DFT results

HSE06+D3 run on Zr₄N₄At₃I [Fmm2] finished: mean separation ⟨d⟩ between iodine and its 2 closest neighbors = 2.964 Å
r2SCAN+rVV10 run on Sn₄CuCo(11-20) slab [R-3m], 4.4-Å-thick slab finished: electronic density of states near the Fermi level (within about 0.2 eV) = 0.681 states/eV per atom
LC-ωPBE run on manganese(II) carbonate (MnCO₃) [P2/c] (remark: not the ground state) finished: calculated maximum gap around the Fermi energy = 10.30 eV, calculated E_gap (HOMO-LUMO) = 10.30 eV, highest spin moment of any atom = 4.617 μB [measured: MnCO3 (calcite, R-3c): ordered moment = 5 μB (for Mn)]
PBEsol run on HfFeMnSi₂ [I-4m2] finished: vt (polycrystal) = 3.182 km/s, θD^el = 443.9 K
r2SCAN+D3(BJ) run on CdNa₂GeO₄ [I-4], neutral Ge-site vacancy (V_Ge), 40-atom supercell, elemental reference states finished: formation energy E_f = 11.33 eV
r²SCAN run on InCu₄Sc [F-43m], substitutional Ag impurity at the Cu site (Ag_Cu), site fraction 1/16 finished: energy of substitution = 0.49 eV
PBEsol run on Zn₅CuAg₄ [P4/mmm] finished: mean atomic volume = 14.6 Å³ per atom
HSE06 run on SnO [P212121], (010) surface, 8.2 Å film finished: surface formation energy = 0.44 J/m2
r²SCAN run on BiK₃O₄(0 1 0) slab [P-1], 12.3-Å-thick slab (remark: doubtful: it includes the strain energy of another functional's geometry) finished: surface formation energy = 0.58 J/m2
r²SCAN run on Fe2Bi5O12 [P-1], Se substituting for O (site 3 of 4), 1 in 24 (remark: not the ground state) finished: length of lattice vector a = 6.072 Å, unit-cell edge length b = 7.088 Å, c = 7.496 Å, average distance from the dopant site to its 4 nearest neighbors = 2.805 Å
HSE06 run on Ir₆TiMg₅, slab cut parallel to the (001) plane, parent-cubic {110} orientation, thickness of about 13 Å, with replacement of the outermost magnesium by zinc finished: electronic density of states near the Fermi level (within about 0.2 eV) = 0.283 states/eV per atom
SevenNet-0 (machine-learned potential) run on Ir5RhAl6 [Cmmm], (010) surface, 19.0 Å film finished: surface formation energy = 1.72 J/m2
vdW-DF3-opt1 run on SnPbTe₂ [R3m] finished: calculated maximum gap around the Fermi energy = 0.430 eV, calculated E_gap (HOMO-LUMO) = 0.430 eV
GAM run on Sn₂Ga₃CoLa₃ [P-62m] finished: electronic density of states near the Fermi level (within about 0.2 eV) = 0.701 states/eV per atom
PBEsol run on Zr₃NO [R-3], neutral N-site vacancy (V_N), cell size N_atoms = 30 finished: electronic density of states near the Fermi level (within about 0.4 eV) = 0.465 states/eV per atom
PET-OMat-S (machine-learned potential) run on AlW₄Ta₅ [P4/mmm] finished: mean atomic volume = 17.1 Å³ per atom